{"formula": "(11-20)-oriented As1 Ga1 Ra1 surface", "sg": "No. 156", "case": "thickness t = 13.1 Å", "xc": "GGA-PBEsol", "remark": "doubtful", "electron work function [eV]": 3.0}
{"formula": "(1 0 0)-oriented Al1 Cu2 Se2 Te1 surface", "sg": "No. 36", "case": "thickness t = 11.8 Å", "xc": "WC", "electron work function [eV]": 5.5}
{"formula": "(0 1 0)-oriented Ru3 Ta1 Ti2 surface", "sg": "No. 65", "case": "thickness t = 19.5 Å", "xc": "optB88-vdW", "electron work function [eV]": 4.2}
{"formula": "HfTiCu", "case": "(110) film, about 11 Å thick, with Au for the outermost Cu", "xc": "r²SCAN", "electron work function [eV]": 4.1}